First-principles data

When Mg5S4Te in I-4 is calculated with TPSS (remark: doubtful: it includes the strain energy of another functional's geometry), the enthalpy of formation is -1.36 eV/atom.
When Ta6PdAu in P4/mmm is calculated with r²SCAN, the DOS near EF (about ±0.4 eV) is 0.871 states/eV per atom.